Simulation summary

Calculations on the reaction In(CH3)3(g) → In(CH3)2* + CH3* (dissociative adsorption) at two neighbouring rebonded atoms at a step's foot (bare Si and bare Si) on otherwise H-saturated Si(001)(2×1) containing rebonded SB steps (A = 4.73 nm² per surface cell) with transition-state theory on rev-vdW-DF2//r²SCAN+rVV10 (remark: r2SCAN+rVV10 missed its lab check on barriers; a barrierless path may exist; a lower path may exist) yield a log10 of the rate constant in s⁻¹ from the adsorbed state at 1000 °C of 11.5.
Calculations on the etch step (*N)2(*NH)Sn(NH2) + HF(g) + H2O(g) → (*N)2(*NH)SnF + H2O(g) + NH3(g) (HF replacing NH2, with H2O as the proton's relay; Sn in place of the reacting Si atom) on β-Si3N4(0001) with 6.0 NH2 and 6.0 NH per nm² (1.50 nm² cell) with transition-state theory on HSE06-D3(BJ)//r²SCAN+rVV10 (remark: r2SCAN+rVV10 missed its lab check on barriers; a proton is already shared or passed in the adsorbed state; the products lie above the transition state) yield a log10 of the rate constant in s⁻¹ for reaction from the adsorbed state at 25 °C of 6.7, a log10 of the rate constant in s⁻¹ for reaction from the adsorbed state at 250 °C of 9.2 and a log10 of the rate constant in s⁻¹ for reaction from the adsorbed state at 600 °C of 10.5.
Calculations on the reaction O-Sn(NMe2)3* + H2S → O-Sn(NMe2)2(SH)* + HNMe2 (co-reactant's ligand exchange; following O-H* + Sn(NMe2)4 → O-Sn(NMe2)3* + HNMe2; the grafted Sn is bonded to one O of the surface) on α-cristobalite SiO<sub>2</sub>(101) slab with 4.9 single Si–OH groups per square nanometer of surface (in-plane supercell area of 1.63 nm²) with transition-state theory on HSE06-D3(BJ)//r²SCAN+rVV10 with a ωB97M-V cluster correction (remark: r2SCAN+rVV10 missed its lab check on barriers) yield a log10 of the rate constant of crossing the barrier from an intermediate in s⁻¹, 300 °C of 10.4 and a log10 of the rate constant of crossing the barrier from an intermediate in s⁻¹, 400 °C of 10.7.
Calculations on the reaction Ga(CH3)3(g) + H* → Ga(CH3)2* + CH4(g) (exchange with a surface group; the two bonds swap partners) at a surface Ge atom next to Ge on H-passivated Si(001)-2×1 (in-plane supercell area of 2.36 nm²) with transition-state theory on HSE06-D3(BJ)//r²SCAN+rVV10 with a CCSD(T) cluster correction (remark: not checked against measurements) yield a log10 of the rate constant (s⁻¹) for reaction from the adsorbed state at 800 °C of 6.7 and a log10 of the rate constant (s⁻¹) for reaction from the adsorbed state at 1000 °C of 7.5.
Calculations on the ligand transfer F* + HfCl4 → Cl* + HfFCl3, which hands Cl to a top La atom (originally bonded to 9 F) on LaF<sub>3</sub>(0001) surface (surface area of 1.33 nm² per cell) with transition-state theory on rev-vdW-DF2//r²SCAN+rVV10 (remark: r2SCAN+rVV10 missed its lab check on barriers; a higher saddle may lie on the way; a lower path may exist; the products lie above the transition state) yield a log10 of the rate constant (s⁻¹) from the adsorbed state at 150 °C of 7.1, a log10 of the rate constant (s⁻¹) from the adsorbed state at 250 °C of 8.2 and a log10 of the rate constant (s⁻¹) from the adsorbed state at 350 °C of 8.9.
With transition-state theory on r²SCAN+rVV10, we obtain for the reaction O-H* + O-AlMeCl* → (O)2AlCl* + CH4 (later ligand exchange; following O-H* + AlMe2Cl → O-AlMeCl* + CH4; the grafted Al is bonded to one O and one OH of the surface) on hydroxylated (0001) surface of hexagonal La<sub>2</sub>O<sub>3</sub> with 10.0 OH groups per nm² (A = 1.20 nm² per surface cell) (remark: this method missed its lab check on barriers) a log k (base 10, s⁻¹), 100 °C of -10.8, a log k (base 10, s⁻¹), 200 °C of -5.8, a log k (base 10, s⁻¹), 300 °C of -2.5 and a log k (base 10, s⁻¹), 400 °C of -0.2.
Calculations on the etch step *AlF + *N + HF(g) + H2O(g) → *AlF-F + *N-H + H2O(g), where F is shared with Al (HF splitting its H-F bond over AlF and N, with H2O as the proton's relay) on AlN(10-10), with one F on each top Al and one H on each top N (0.93 nm² cell) with transition-state theory on HSE06-D3(BJ)//r²SCAN+rVV10 (remark: not checked against measurements; the products lie above the transition state) yield a log10 of the rate constant in s⁻¹ for reaction from the adsorbed state at 25 °C of -29.5, a log10 of the rate constant in s⁻¹ for reaction from the adsorbed state at 250 °C of -12.4 and a log10 of the rate constant in s⁻¹ for reaction from the adsorbed state at 600 °C of -3.3.
With transition-state theory on HSE06-D3(BJ)//r²SCAN+rVV10, we obtain for the reaction O-H* + SiH2Cl2 → O-SiH2Cl* + HCl (first ligand exchange) on Ge(100)-(2×1), with one OH and one H on each dimer, and every OH on the same side of the row (1.28 nm² cell) (remark: r2SCAN+rVV10 missed its lab check on barriers) a log10 of the rate constant in s⁻¹ from the adsorbed state at 300 °C of 10.6 and a log10 of the rate constant in s⁻¹ from the adsorbed state at 400 °C of 11.0.
Calculations on the reaction F* + H* → HF(g) (recombinative desorption) at the two atoms of one dimer (Ge-F and Sn-H) on otherwise hydrogen-terminated Ge(001) 2x1 surface (A = 2.56 nm² per surface cell) with transition-state theory on r²SCAN+rVV10 (remark: this method missed its lab check on barriers) yield a log k (base 10, s⁻¹), 300 °C of -1.2, a log k (base 10, s⁻¹), 400 °C of 0.9 and a log k (base 10, s⁻¹), 500 °C of 2.5.
With transition-state theory on r²SCAN+rVV10, we obtain for the reaction Te(C2H5)2(g) → TeC2H5* + C2H5* (dissociative adsorption; TeC2H5 goes to the Ga atom and C2H5 to the As atom) at two bonded surface atoms (bare Ga and bare As) on unpassivated clean GaAs(110) surface (A = 1.35 nm² per surface cell) (remark: this method missed its lab check on barriers) a log10 of the rate constant in s⁻¹ from the adsorbed state at 400 °C of -0.2, a log10 of the rate constant in s⁻¹ from the adsorbed state at 550 °C of 2.3 and a log10 of the rate constant in s⁻¹ from the adsorbed state at 700 °C of 4.0.
With transition-state theory on HSE06-D3(BJ)//r²SCAN+rVV10, we obtain for the reaction Ga(C2H5)3(g) → Ga(C2H5)2* + C2H5* (dissociative adsorption; Ga(C2H5)2 goes to the P atom and C2H5 to the In atom) at two top atoms that face each other across a trough (bare In and bare P) on unpassivated clean InP(110) surface (A = 1.47 nm² per surface cell) (remark: r2SCAN+rVV10 missed its lab check on barriers) a log10 of the rate constant in s⁻¹ from the adsorbed state at 400 °C of 12.2.
With transition-state theory on RPBE//r²SCAN+rVV10, we obtain for the reaction O-Ti(NMe2)3* + H2O → O-Ti(NMe2)2(OH)* + HNMe2 (co-reactant's ligand exchange; following O-H* + Ti(NMe2)4 → O-Ti(NMe2)3* + HNMe2; the grafted Ti is bonded to two O of the surface) on hydroxylated monoclinic ZrO2(-111), with 4.5 bridging OH per nm² (1.33 nm² cell) (remark: r2SCAN+rVV10 missed its lab check on barriers; a higher saddle may lie on the way; a lower path may exist; the barrier may be largely the molecule's release from another site) a log10 of the rate constant (s⁻¹) for reaction from the adsorbed state at 400 °C of 3.2.
With transition-state theory on HSE06-D3(BJ)//r²SCAN+rVV10, we obtain for the ligand transfer F* + SiI(CH3)3 → I* + SiF(CH3)3, which hands I to the added Al atom (originally bonded to 5 F) on α-AlF<sub>3</sub>(01-12) with an added AlF<sub>3</sub> monomer (surface area of 1.92 nm² per cell) (remark: r2SCAN+rVV10 missed its lab check on barriers; a higher saddle may lie on the way; a lower path may exist; the barrier may be largely the molecule's release from another site; the products lie above the transition state) a log10 of the rate constant (s⁻¹) from the adsorbed state at 150 °C of -8.8, a log10 of the rate constant (s⁻¹) from the adsorbed state at 250 °C of -4.6 and a log10 of the rate constant (s⁻¹) from the adsorbed state at 350 °C of -1.7.
With transition-state theory on RPBE//r²SCAN+rVV10, we obtain for the reaction O-H* + (O)2AlEt* → (O)3Al* + C2H6 (later ligand exchange; following O-H* + AlEt3 → O-AlEt2* + C2H6 and then O-H* + O-AlEt2* → (O)2AlEt* + C2H6; the grafted Al is bonded to two O and one OH of the surface) on OH-terminated α-Al<sub>2</sub>O<sub>3</sub>(0001) with a bridging-OH coverage of 15.3 per nm² (A = 1.37 nm² per surface cell) (remark: r2SCAN+rVV10 missed its lab check on barriers) a log k (base 10, s⁻¹), 100 °C of -0.8, a log k (base 10, s⁻¹), 200 °C of 2.1, a log k (base 10, s⁻¹), 300 °C of 3.9 and a log k (base 10, s⁻¹), 400 °C of 5.3.
Calculations on the reaction O-H* + Si2H6 → O-SiH3* + SiH4 (first ligand exchange) on hydroxylated HfO<sub>2</sub>(-111) of the monoclinic phase, with 2.3 terminal and 2.3 bridging OH groups per nm² (in-plane supercell area of 1.31 nm²) with transition-state theory on rev-vdW-DF2//r²SCAN+rVV10 (remark: r2SCAN+rVV10 missed its lab check on barriers) yield a log10 of the rate constant (s⁻¹) for reaction from the adsorbed state at 300 °C of 5.1 and a log10 of the rate constant (s⁻¹) for reaction from the adsorbed state at 400 °C of 6.1.